{"formula": "Ac3Ir", "sg": "Pnma, orthorhombic", "xc": "r2SCAN", "net moment [μB/atom]": 0.00}
{"formula": "InAlSiO4", "sg": "P63", "xc": "the Bethe-Salpeter equation (on r2SCAN's bands)", "binding energy of the lowest singlet exciton by the Bethe-Salpeter equation [eV]": 0.668, "height of the first bright exciton above the lowest singlet [meV]": 0.000, "separation of the lowest singlet from the first that isn't dark [meV]": 0.000, "total oscillator strength of the first bright exciton [per nm³]": 5.84, "best-polarised oscillator strength of the first bright exciton [per nm³]": 8.8, "height of the lowest singlet exciton above the lowest triplet [meV]": 984.8}
{"formula": "Sb3Te2S", "sg": "P-3m1, trigonal", "xc": "r2SCAN+rVV10", "width of the hyperbolic range of photon energy [eV]": 0.00, "chroma C*": 4, "lightness L*": 83, "redness a*": 0.00, "yellowness b*": -4, "share of sunlight that a flat surface absorbs [%]": 42}
{"formula": "CaRhSi2P", "sg": "I4mm", "case": "element: Rh", "xc": "r2SCAN, with a core hole", "mean Rh 3d5/2 binding energy with a core hole [eV]": 307.85, "range of the Rh 3d5/2 binding energies over the sites [eV]": 0.00}
{"formula": "CaPd2CuAs", "sg": "P4/nmm, tetragonal", "xc": "r2SCAN+rVV10", "net moment [μB/atom]": 0.00}
{"formula": "Cu7Sn", "sg": "Fm-3m", "xc": "r2SCAN", "theoretical band gap [eV]": 0.00}
{"formula": "LiAlS2", "sg": "Pmc2_1, orthorhombic", "xc": "r2SCAN", "density [g/cm³]": 2.06, "energy above competing phases [meV/atom]": 12, "cohesive energy [eV/atom]": 4.23}
{"formula": "RbGeCl3", "sg": "R3m, rhombohedral", "xc": "r2SCAN+rVV10", "net moment [μB/atom]": 0.00}